Simulation summary

crystal  space group  case  theory  result
monoclinic Na₂Mn(SO₄)F₂  No. 15  -  DFT (r2SCAN)  D_calc 3.17 g cm⁻³; E_compound − E_competing phases 23 meV/atom; cohesive energy per atom 4.37 eV per atom
trigonal cobalt ruthenium oxide (CoRu₂O₆)  No. 162  -  r2SCAN+U+rVV10  cell volume per atom 10 Å³/atom
Na2TlVO4  I-42m  -  r2SCAN+rVV10  net magnetic moment μ 0.0 μ_B/atom
orthorhombic Ag₅PTe₄  No. 36  -  r2SCAN+rVV10  D_calc 6.90 g cm⁻³; E_compound − E_competing phases 68 meV/atom; cohesive energy per atom 2.94 eV per atom
trigonal zirconium titanium molybdenum silicide (Zr₅Ti₂Mo₉Si₂)  No. 156  -  DFT-PBE  formation energy per atom -0.2 eV per atom
GdGaAl  P63/mmc  -  DFT (r2SCAN)  site magnetic moment (max.) 7.20 Bohr magnetons; μ_0M_s 0.00 T; modulus of the electron spin polarization P(E_F) 0.0 %; energy advantage of parallel spin alignment over the best alternative arrangement -10 meV per magnetic atom
monoclinic MnAs₂Se₂S₂  No. 15  -  r2SCAN+rVV10  site magnetic moment (max.) 4.27 Bohr magnetons; μ_0M_s 0.00 T; energy advantage of parallel spin alignment over the best alternative arrangement -17 meV per magnetic atom
cubic Mn₃GeC  No. 221  non-spin-polarized  DFT (r2SCAN)  formation energy per atom 0.3 eV per atom